DFT results

DFT-HSE06 gives cerium substituting for molybdenum (Ce_{Mo}) in 2H-molybdenum diselenide a r_min(Ce–Se), charge state q = 0 of 2.71 Å, a Ce dopant offset from the lattice site at q = 0 of 0.02 Å, a r_min(Ce–Se), charge state q = -1 of 2.71 Å and a Ce dopant offset from the lattice site at q = -1 of 0.03 Å.